Calculated properties

fcc Pd, ε_biax = +1.5% in the (111) plane, all other strains zero / HSE06 / mean density of states in a window of roughly ±0.2 eV centred on E_F: 1.533 states/eV per atom / mean carrier speed at the Fermi energy: 3.661 10⁵ m/s
CuSr (R-3m, no. 166), uniaxial strain ε = -1% along [0001] / PBEsol / mean density of states in a window of roughly ±0.2 eV centred on E_F: 0.561 states/eV per atom / mean carrier speed at the Fermi energy: 4.759 10⁵ m/s / energy relative to the unstrained structure: 0.329 meV/atom / uniaxial stress (tension positive): -0.328 GPa
In5N3As2 (R-3m, no. 166) / PBEsol / mean density of states in a window of roughly ±0.2 eV centred on E_F: 0.277 states/eV per atom
Zn2Ni2La4BC (I4/mmm, no. 139) / HSE06 / mean density of states in a window of roughly ±0.2 eV centred on E_F: 0.584 states/eV per atom
Al4Hf2La (I4/mmm, no. 139) / TPSS / mean density of states in a window of roughly ±0.2 eV centred on E_F: 0.933 states/eV per atom
Pt2FeNb (P4/mmm, no. 123) / MS-B86bl / mean density of states in a window of roughly ±0.2 eV centred on E_F: 0.592 states/eV per atom / mean carrier speed at the Fermi energy: 2.893 10⁵ m/s / spin polarisation near the Fermi level: 8.15 % / highest spin moment of any atom: 1.927 μ_B
BaZnCu (P-6m2) / vdW-DF2 / mean density of states in a window of roughly ±0.2 eV centred on E_F: 0.682 states/eV per atom / mean carrier speed at the Fermi energy: 5.174 10⁵ m/s
Al2Y6C (Fm-3m, no. 225), constrained to the Y6Al2O lattice / MS-B86bl / mean density of states in a window of roughly ±0.2 eV centred on E_F: 0.651 states/eV per atom
Ti3Ta2CN4 (P3m1, no. 156) / r2SCAN / mean density of states in a window of roughly ±0.2 eV centred on E_F: 0.357 states/eV per atom / spin polarisation near the Fermi level: 18.72 % / highest spin moment of any atom: 0.501 μ_B
SnCoFeV (F-43m, no. 216) / LDA / mean density of states in a window of roughly ±0.2 eV centred on E_F: 0.673 states/eV per atom / mean carrier speed at the Fermi energy: 1.629 10⁵ m/s / spin polarisation near the Fermi level: 76.18 % / highest spin moment of any atom: 0.960 μ_B
Ru2LaGe2 (I4/mmm, no. 139), constrained to the LaCo2Ge2 lattice / WC / mean density of states in a window of roughly ±0.2 eV centred on E_F: 0.591 states/eV per atom
Pt3YB2 (P6/mmm, no. 191) / PBEsol / mean density of states in a window of roughly ±0.2 eV centred on E_F: 0.581 states/eV per atom / arithmetic mean of the Voigt and Reuss shear moduli: 96.20 GPa / E_VRH: 253.2 GPa / single-crystal elastic constant C11: 362.1 GPa / single-crystal elastic constant C12: 163.2 GPa / single-crystal elastic constant C13: 168.0 GPa
Al2La2Se (R-3m, no. 166) / r2SCAN / mean density of states in a window of roughly ±0.2 eV centred on E_F: 0.418 states/eV per atom / intraband plasma frequency ω_p (isotropic average): 2.631 eV / Drude ħω_p (ab-plane component): 2.616 eV / unscreened plasma frequency along c: 2.659 eV / ρ_0λ averaged over transport directions: 30.14 10⁻¹⁶ Ω m² / (ρλ)_ab: 29.81 10⁻¹⁶ Ω m²
ZnAgAu2Ti2Mg2 (P-4m2, no. 115) / r2SCAN / mean density of states in a window of roughly ±0.2 eV centred on E_F: 0.373 states/eV per atom
CuMgO2 (Cmme, no. 67), uniaxial strain ε = +3% along [010] / HSE06 / mean density of states in a window of roughly ±0.2 eV centred on E_F: 0.178 states/eV per atom / energy relative to the unstrained structure: 6.101 meV/atom / uniaxial stress (tension positive): 6.305 GPa
RuPt7 (Fm-3m) / PBEsol+SOC / mean density of states in a window of roughly ±0.2 eV centred on E_F: 1.569 states/eV per atom